1. 4H-SiC [P63mc], interstitial O, 4H polytype, charge -2, C3v symmetry: RPBE at r2SCAN's lattice (remark: further local modes may be missing) average O–Si bond length over 4 bonds to the defect O 1.797 Å